crystal & case & functional & remark & kt² [%] \\
\hline
wurtzite AlN containing 4.17 at.% antimony relative to total cations & fully relaxed, single Al$_{46}$Sb$_2$N$_{48}$ SQS & DFT (PBEsol) & the same calculation in r2SCAN+rVV10 missed its lab check & 3.3 \\
w-ZnO with 4.17% S on the anion sublattice & unstrained Zn$_{48}$O$_{46}$S$_2$ supercell & r2SCAN+rVV10 & not checked against measurements & 8.2 \\
wurtzite AlN with In on 16.7% of the cation sites & (0001) film at -3% biaxial strain, one quasi-random Al40In8N48 cell & DFT (PBEsol) & the same calculation in r2SCAN+rVV10 missed its lab check & 2.4 \\
wurtzite Al$_{0.75}$Sc$_{0.25}$N containing 8.33 at.% boron relative to total cations & (0001) film, in-plane biaxial strain -2%, a single quasi-random Al$_{32}$Sc$_{12}$B$_4$N$_{48}$ configuration & DFT-LDA & the same calculation in r2SCAN+rVV10 missed its lab check & 11.7 \\
wurtzite GaN with Zn on 25% of the cation sites and Ti on 25% of the cation sites & stress-free, one quasi-random Ga24Zn12Ti12N48 cell & DFT-LDA & not checked against measurements & 3.3 \\
gallium-doped wurtzite ZnO (8.33% of the cation sites) with 4.17% compensating cation vacancies & fully relaxed, single Zn$_{42}$Ga$_4$O$_{48}$ SQS & r2SCAN meta-GGA & not checked against measurements & 8.4 \\
B/Gd co-substituted wurtzite AlN with cation-site fractions of 8.33% B and 8.33% Gd & fully relaxed, single Al$_{40}$B$_4$Gd$_4$N$_{48}$ SQS & r2SCAN meta-GGA & the same calculation in r2SCAN+rVV10 missed its lab check & 7.9 \\
Zn/Ti co-substituted wurtzite AlN with cation-site fractions of 12.5% Zn and 12.5% Ti & fully relaxed, single Al$_{36}$Zn$_6$Ti$_6$N$_{48}$ SQS & r2SCAN meta-GGA & the same calculation in r2SCAN+rVV10 missed its lab check & 7.9 \\
Ca/Ti co-substituted wurtzite AlN with cation-site fractions of 8.33% Ca and 8.33% Ti & (0001) film, in-plane biaxial strain -3%, a single quasi-random Al$_{40}$Ca$_4$Ti$_4$N$_{48}$ configuration & r2SCAN meta-GGA & the same calculation in r2SCAN+rVV10 missed its lab check & 2.7 \\
wurtzite AlN containing 25 at.% ytterbium relative to total cations & fully relaxed, single Al$_{36}$Yb$_{12}$N$_{48}$ SQS & DFT (PBEsol) & the same calculation in r2SCAN+rVV10 missed its lab check & 14.5 \\
wurtzite AlN with Ca on 8.33% of the cation sites and Zr on 8.33% of the cation sites & (0001) film at -3% biaxial strain, one quasi-random Al40Ca4Zr4N48 cell & r2SCAN meta-GGA & the same calculation in r2SCAN+rVV10 missed its lab check & 2.9 \\
wurtzite GaN with Sc on 41.7% of the cation sites, with the dopants confined to every second basal plane & stress-free, Ga28Sc20N48 cell & DFT-LDA & not checked against measurements & 8.0 \\